compound & space group & system & method & surface energy of the lowest termination of (102) [J/m²] & work function of the lowest termination of (102) [eV] \\
\hline
TiAuAl2 & P4/mmm & face: (1 0 2) & r²SCAN & 1.15 & 4.56 \\